Simulation summary

MgS₂Sb₂Se₂ [Pnma, #62] | r2SCAN with the gap of HSE06, with independent particles | highest principal refractive index at 1310 nm 3.38
mercuric hexafluorosilicate [Fm3̄m, #225] | HSE06 hybrid DFT (remark: or more) | least vertical distance from the electrons' band to the next, near its edge, in HSE06 3 eV | least vertical distance from the electrons' band to the next, near its edge, in HSE06, up to 5 eV 5.00 eV
As₄CdGa₄S [R3m, #160] | TASK | calculated excess of the least direct gap over the band gap in TASK 0.00 eV
AuS₂Sc [R3̄m, #166] | G0W0 from r2SCAN, with spin-orbit coupling where it matters, at 300 K | density-of-states mass of the holes by G0W0 0.59 mₑ
platinum(II,IV) oxide [Pm3̄n, #223] | r2SCAN meta-GGA | energy of formation -0.52 eV per atom [observed: Pt3O4 (phase not stated): formation enthalpy = -39 kcal/mol (298 K)]
rock-salt lanthanum monoxide | Meep, on r2SCAN | contrast of the mask's dense lines 100 % | mask's difference in best focus between two pitches 19.6 nm
CoO₄Ta [P4̄2₁m, #113], temperature: 300 | r2SCAN meta-GGA | lattice thermal conductivity in its best direction at 300 K by the Boltzmann equation in r2SCAN 19.00 W/(m K) | mean lattice thermal conductivity with one isotope of each element at 300 K by the Boltzmann equation in r2SCAN 18.38 W/(m K) | share of the heat-carrying phonons' scattering that is by four-phonon collisions at 300 K by the Boltzmann equation in r2SCAN 3.2 % | free path beyond which half of the heat is carried at 300 K by the Boltzmann equation in r2SCAN 76.1 nm | lattice thermal conductivity along a at 300 K by the Boltzmann equation in r2SCAN 19.00 W/(m K) | lattice thermal conductivity along b at 300 K by the Boltzmann equation in r2SCAN 19.00 W/(m K)
AsS₄Sc [P1̄, #2] | G0W0 from r2SCAN (with r2SCAN's spin-orbit coupling added) | calculated least direct gap by G0W0 with spin-orbit coupling 3.19 eV | calculated excess of the least direct gap over the band gap by G0W0 with spin-orbit coupling 0.09 eV
NiAs-type beryllium sulfide | time-dependent r2SCAN | main peak of electron energy loss by TDDFT 22.0 eV
Ge₂O₆Zr [P3̄1m, #162], temperature: 300, mass of: Ge, mass: 118.7 | Boltzmann equation in r2SCAN, with Ge's mass set to 118.7 | mean lattice thermal conductivity at 300 K by the Boltzmann equation in r2SCAN, with one element's mass changed 16.37 W/(m K) | lattice thermal conductivity in its best direction at 300 K by the Boltzmann equation in r2SCAN, with one element's mass changed 17.04 W/(m K) | lattice thermal conductivity in its worst direction at 300 K by the Boltzmann equation in r2SCAN, with one element's mass changed 15.01 W/(m K) | ratio of the best direction's lattice thermal conductivity to the worst's at 300 K by the Boltzmann equation in r2SCAN, with one element's mass changed 1.14 | mean lattice thermal conductivity with one isotope of each element at 300 K by the Boltzmann equation in r2SCAN, with one element's mass changed 16.88 W/(m K) | mean width of the phonons, as a share of their frequency, at 300 K by the Boltzmann equation in r2SCAN, with one element's mass changed 1.30 %
Be₂CoNi [P4/mmm, #123] | r2SCAN meta-GGA | shear modulus 136 GPa | Young's modulus 335 GPa
Br₄CsMo [R3m, #160] | r2SCAN meta-GGA | free path beyond which half of the heat is carried at 300 K by the Boltzmann equation in r2SCAN 7.8 nm | share of the heat-carrying phonons' scattering that is by four-phonon collisions at 300 K by the Boltzmann equation in r2SCAN 19.1 %
tin tungstate [P2₁/c, #14] | r2SCAN meta-GGA | energy of formation -1.97 eV per atom [observed: SnWO4 (phase not stated): formation enthalpy = -1163 kJ/mol (298 K)]
Sc3AsSe3 [Pm-3m] | r2SCAN meta-GGA | bulk modulus 81 GPa
S₂SeZn [Ama2, #40] | r2SCAN, static, by perturbation theory | powder-averaged static d 32.11 pm/V | largest static d for like polarisations 57.28 pm/V
HoScPd [Pnma] | r2SCAN meta-GGA (remark: 4f levels left out) | calculated band gap 0.00 eV
β-strontium bromide | r2SCAN meta-GGA | net moment 0.00 μB per atom
Be₄Fe₅OsSi₆ [P4/mmm, #123] | DFT (PBEsol) | shear modulus 161 GPa | Young's modulus 392 GPa
Ti2AuN [P63/mmc] | the Boltzmann equation for a metal (on r2SCAN's electron-phonon coupling, with PBEsol's spin-orbit correction) | mean free path of electrons at 300 K in r2SCAN, with any correction for spin-orbit coupling 6.7 nm | phonon-limited resistivity at 300 K 35.37 μΩ cm | resistivity at 300 K of a square wire 8 nm wide in r2SCAN, with any correction for spin-orbit coupling 42.5 μΩ cm | Drude lifetime of the electrons at 300 K in r2SCAN, with any correction for spin-orbit coupling 16.4 fs | ratio of the highest to the lowest resistivity by direction in r2SCAN, with any correction for spin-orbit coupling 2.32 | phonon-limited resistivity at 300 K along the best direction in r2SCAN, with any correction for spin-orbit coupling 28.66 μΩ cm
CuMoO₇W [P1̄, #2] | r2SCAN meta-GGA (remark: without LO-TO splitting) | top optical phonon 1021 cm⁻¹
AuAlO2 [R-3m] | r2SCAN, at 300 K with vibrations | volume at 300 K with vibrations by r2SCAN 11.25 Å³ per atom
BaTe₄Y₃ [P6₃mc, #186] | r2SCAN meta-GGA | width of the hyperbolic range of photon energy 0.00 eV | chroma C* 24 | lightness L* 42 | redness a* 23 | yellowness b* -7 | least plasma energy over polarisations 2.34 eV
Ge₄MoO₁₁ [P1̄, #2] | DFT (PBEsol) | volume 9.8 Å³ per atom
BaBi₂KO₆ [Fm3̄m, #225] | r2SCAN meta-GGA | energy of formation -1.66 eV per atom